Formula, System, Theory, Remark, Gibbs free energy change from the isolated reactants to the third transition state (coupled Si-O cleavage and H transfer) at 25 °C [kJ mol⁻¹]
"aqueous-phase rupture of the Si–H bond of SiF3-H by the HF2⁻ anion, with the NH4⁺ cation", "reactants plus 3 explicit H2O, preformed etchant complex conc. 1 M, associative mechanism", LC-ωPBE-D3(BJ)/SMD//B3LYP-D4, "this method missed its lab check; in ωB97M-V/SMD it lies below a neighboring minimum, so is no barrier from that side", -4.3